{"compound": "triclinic AgLiLu2Mg8S12", "space_group": "P1", "method": "r2SCAN", "modulus of rigidity (G) [GPa]": 49, "tensile modulus [GPa]": 120}